Calculated properties

CuAl (space group P6/mmm), +1.2% uniaxial strain along [1-100] by HSE06 -> calculated bandgap 0.00 eV; vs lab value: unstrained CuAl (body-centered orthorhombic): band gap = 0 eV (metallic, no gap)
AgCaSrSb (space group F4̄3m) by MS2 (remark: doubtful: the gap is so narrow that the bands may be crossed or inverted) -> calculated bandgap 0.13 eV
ZnAl2Te4 (space group I-4) by HSE06@PBE -> calculated bandgap 2.23 eV
sodium hydrosulfide (space group P2₁/m) by evGW0@r²SCAN -> calculated bandgap 6.03 eV
BiAuKCs (space group Ama2) by GAM -> calculated bandgap 0.73 eV
ordered Cd₀.₅Hg₀.₅S (space group R3m) by HISS -> calculated bandgap 1.46 eV
MgTi₄C₂P (space group P6̄m2) by HISS -> calculated bandgap 0.00 eV
InPtZrLi (space group F4̄3m) by AM05 -> calculated bandgap 1.13 eV
SnGe₃SeTe₃ (space group Pm) by r²SCAN+rVV10+SOC -> calculated bandgap 0.36 eV
CaCo2O6 (space group P-31m), on the lattice of CaIr2O6 by HSE06 -> calculated bandgap 0.00 eV
Al₂In₃AsSb₄ (space group R3m), -1.5% biaxial strain in the (0001) plane, other dimensions held by B1WC -> calculated bandgap 0.45 eV
HgPb₂STe₂ (space group Imm2) by LDA -> calculated bandgap 0.00 eV
L12 Rh₃Zr, +3.6% biaxial strain in the (111) plane by PBEsol -> calculated bandgap 0.00 eV
SnSc₄O₈ (space group C2/m), on the lattice of Sc4GeO8 by HSE06 -> calculated bandgap 5.88 eV
PdSiS₄ (space group C2/m) by PBEsol+DMFT -> calculated bandgap 0.75 eV
TiZrHfS₆ (space group Cm), -1.2% uniaxial strain along [010] by rVV10 -> calculated bandgap 0.38 eV
Al₂LiHf₃ (space group P4/mmm) by HSE06 -> calculated bandgap 0.00 eV
B1 aluminum nitride by PBEsol -> calculated bandgap 4.59 eV; vs lab value: AlN (wurtzite, P63mc): band gap = 6.2 eV (298 K)
Ti2Mn2Ru (space group R-3m) by r2SCAN (remark: doubtful) -> calculated bandgap 0.00 eV
ordered Mg₀.₆Zn₀.₄O (space group Immm) by HSE06 -> calculated bandgap 4.49 eV
CdCaBaAs₂ (space group Cmc2₁), on the lattice of BaCaCdSb2 by LDA -> calculated bandgap 0.20 eV
wurtzite gallium nitride, +2% biaxial strain in the (10-10) plane, other dimensions held by HSE06 -> calculated bandgap 2.80 eV; vs lab value: unstrained GaN (2H, P63mc): band gap = 3.44 eV (direct)
PdBaO₃ (space group P6₃22) by DD-PBE0 -> calculated bandgap 3.67 eV
Ga2B2N2SbAs (space group Cm) by HISS -> calculated bandgap 0.00 eV